{"formula": "CF3C(O)2CHC(CF3)O/Ir(211) adsorption system", "xc": "rev-vdW-DF2", "net atoms-in-molecules (AIM) charge of the adsorbate [e]": -1.38, "work function change upon adsorption at one adsorbate per 1.82 nm² [eV]": 0.55, "ω_max of the adsorbate (harmonic) [cm^-1]": 2999}
{"formula": "Si2H6 adsorbed on the Ru(0001) surface precovered with 5.9 × 10^14 O atoms/cm²", "case": "supercell area of 1.02 nm²", "xc": "rev-vdW-DF2", "remark": "an adsorbate has partly split; it may split as it lands", "net atoms-in-molecules (AIM) charge of the adsorbate [e]": 0.52, "Δφ on adsorption [eV]": -0.61, "ω_max of the adsorbate (harmonic) [cm^-1]": 2158}
{"formula": "AlMe2Cl adsorbed on fluorinated monoclinic ZrO2(-111), with 18.0 F per nm²", "case": "coverage 0.75 per nm², intact", "xc": "r²SCAN+rVV10", "remark": "the surface is metastable, as it has a lower form; at best metastable, as a reacted form is lower in r2SCAN+rVV10; a bond of the surface opens", "net QTAIM charge of the adsorbate [e]": 0.18, "VL shift upon adsorption [eV]": 0.04}
{"formula": "AlCl3 adsorbed on fluorinated β-Ga2O3(010), with 2.9 terminal F and 8.7 bridging F per nm²", "case": "coverage 0.73 per nm², intact", "xc": "r²SCAN+rVV10", "remark": "the surface is metastable, as it has a lower form", "net QTAIM charge of the adsorbate [e]": 0.26, "VL shift upon adsorption [eV]": -0.32}
{"formula": "Cl2 adsorbed on H-terminated Si(111), with one H on each top Si atom", "case": "associative (non-dissociative) adsorption at 0.87 nm⁻²", "xc": "r²SCAN+rVV10", "remark": "at best metastable, as a reacted form is lower in r2SCAN+rVV10", "net QTAIM charge of the adsorbate [e]": -0.11, "VL shift upon adsorption [eV]": 0.24}
{"formula": "cyclo[CH2CH2CHCHCH] adsorbed on Si-terminated tetragonal MoSi2(112)", "xc": "rev-vdW-DF2", "remark": "the surface itself rearranges", "net atoms-in-molecules (AIM) charge of the adsorbate [e]": -1.70, "work function change upon adsorption at one adsorbate per 1.24 nm² [eV]": -0.41, "ω_max of the adsorbate (harmonic) [cm^-1]": 2978}
{"formula": "cyclo[CCHCHCHCHCHCHCH] on Al-terminated θ-CuAl2(001)", "xc": "rev-vdW-DF2", "net atoms-in-molecules (AIM) charge of the adsorbate [e]": -2.13, "work function change upon adsorption at one adsorbate per 1.46 nm² [eV]": 0.08, "ω_max of the adsorbate (harmonic) [cm^-1]": 3046}
{"formula": "CH2NC adsorbed on Al/Co-terminated CoAl(110)", "xc": "rev-vdW-DF2", "net atoms-in-molecules (AIM) charge of the adsorbate [e]": -0.64, "work function change upon adsorption at one adsorbate per 0.91 nm² [eV]": -0.62, "ω_max of the adsorbate (harmonic) [cm^-1]": 3089}
{"formula": "SiMe3F adsorbed on α-cristobalite SiO2(101) with 4.9 single silanols per nm²", "case": "coverage 0.61 per nm², intact", "xc": "r²SCAN+rVV10", "net QTAIM charge of the adsorbate [e]": 0.02, "VL shift upon adsorption [eV]": -0.41}
{"formula": "pyridine adsorbed on amorphous InGaZnO4 with 6.9 OH per nm²", "case": "associative (non-dissociative) adsorption at 0.86 nm⁻²", "xc": "r²SCAN+rVV10", "remark": "one small patch, and a learned potential made the glass; the surface is metastable, as it has a lower form; a bond of the surface opens", "net QTAIM charge of the adsorbate [e]": 0.10, "VL shift upon adsorption [eV]": -0.47}
{"formula": "CNH2 adsorbed on the N/Ti-terminated TiN(100) surface", "xc": "rev-vdW-DF2", "net atoms-in-molecules (AIM) charge of the adsorbate [e]": 0.03, "work function change upon adsorption at one adsorbate per 1.07 nm² [eV]": -0.30, "ω_max of the adsorbate (harmonic) [cm^-1]": 3479}
{"formula": "CH2CH(CH2)O/Mo(110) adsorption system", "xc": "rev-vdW-DF2", "net atoms-in-molecules (AIM) charge of the adsorbate [e]": -1.46, "work function change upon adsorption at one adsorbate per 1.12 nm² [eV]": -0.58, "ω_max of the adsorbate (harmonic) [cm^-1]": 2984}